Calculated properties

According to harmonic transition-state theory on rev-vdW-DF2, the reaction N2O* → NO* + N* on Mo(110) precovered with 4.5 N(CH3)2 per nm² (1.12 nm² cell) (remark: this method missed its lab check on clean surfaces' barriers; the layer rearranges into a higher form than its reference, and a lower one may exist; any barrier to entering the layer is left out; no saddle, as the path falls straight to the products) has a log10 of the unblocked reaction probability per gas-surface encounter at 300 °C (no blocking by the layer) of 0.0.